Calculated properties

compound; case; theory; remark; mean abs(C_Q) of In-115 over all sites [MHz]; mean absolute ¹¹⁵In C_Q of the 14 InO5 sites [MHz]; mean absolute ¹¹⁵In C_Q of the 20 InO6 sites [MHz]
amorphous In-Ga-Zn oxide (In:Ga:Zn = 3:2:1); 36 In atoms, defect-free, quenched sample 4; r2SCAN with semicore states; "such values missed their lab check, which had only other elements; a learned potential made the glass"; 225; 218; 222